Simulation summary

compound  space group  system  theory  remark  result
tetragonal AlGa₃In₂Sb₆  P4̄m2  -  PET-MAD-S 1.6 (machine-learned potential)  -  bulk modulus K 46 GPa
monoclinic CuPd₄Sn  C2/m  neutral Pd vacancy defect (Vac_Pd) (next to 2 Cu, 7 Pd and 3 Sn), supercell size: 36 atoms  HISS  -  electronic density of states near the Fermi level (within about 0.4 eV) 0.274 states/eV per atom
monoclinic PbSSe₅Sn₅  Cm  -  r2SCAN  -  E_f -0.5 eV per atom
monoclinic CFeGaMn₂  P2/m  substitutional N impurity at the C site (N_C), 1/6 substitution  r2SCAN  -  substitutional energy -0.9 eV
Mn2Ga5  -  (100) film, about 9 Å thick, with Al for the outermost Ga  r2SCAN  -  electronic density of states near the Fermi level (within about 0.2 eV) 0.424 states/eV per atom; spin polarization near EF -24.44 %; max. atomic spin moment ms 3.592 Bohr magnetons
hexagonal Ag₃LaPt₂  P6/mmm  substitutional Sr impurity at the La site (Sr_La), 1/6 substitution  HSE06  -  substitutional energy 0.9 eV
LaPt2Zn4  P42/mnm  neutral Zn vacancy, 28-atom cell, from the pure elements  r2SCAN  -  ΔEf 1.3 eV
tetragonal RuSc₄Zn (101)  P4/mmm  film thickness 12.4 Å  r2SCAN+D3(BJ)  -  γ_surf 1.9 J m-2
triclinic ordered RbTe₀.₅Se₀.₅S₂  P1  -  r2SCAN  -  cell volume per atom 32 Å³ per atom
monoclinic Ag₂BaF₈Ir  P2/m  -  r2SCAN+D3(BJ)-ATM  -  electronic density of states near the Fermi level (within about 0.4 eV) 0.304 states/eV per atom; spin polarization near EF -55.18 %; max. atomic spin moment ms 0.543 Bohr magnetons
K2NiF4-type O₄RuSr₂  -  substitutional Na impurity at the Sr site (Na_Sr), 1/10 substitution  HSE06  -  electronic density of states near the Fermi level (within about 0.4 eV) 0.350 states/eV per atom
monoclinic LaMoO₄  C2/c  -  HSE06  doubtful: it includes the strain energy of another functional's geometry  E_f -2.7 eV per atom
trigonal MgN₂Zn₂ (112̄0)  P3̄m1  film thickness 5.0 Å  r2SCAN+D3(BJ)  -  γ_surf 2.2 J m-2
orthorhombic HfS₃SeSn (110)  Imm2  film thickness 5.2 Å  r2SCAN+SOC  -  electron affinity 4.7 eV
Ba3SiCl2  Immm  Te substituting for Cl, 1 in 10  PBEsol  doubtful: it relaxed to a cell whose proportions differ from the given one's by over 8%  substitutional energy 1.1 eV
RhPtPd2Ga2  Pmc21  (110) surface, 3.6 Å film  r2SCAN  -  calculated band-gap energy 0.0 eV